Calculated properties

At the DFT (r2SCAN) level, one extra H2O molecule (intact or dissociated into two OH groups) in amorphous In-Ga-Zn-O (In:Ga:Zn = 1:1:4) (E<sub>F</sub> = E<sub>CBM</sub>, with H2O(g) as reference) (remark: a learned potential made the glass; not checked against measurements, and a related check on crystals missed; without dispersion) shows a standard deviation over sites beside voids of the formation energy (charge 0, as a whole molecule) of 0.35 eV.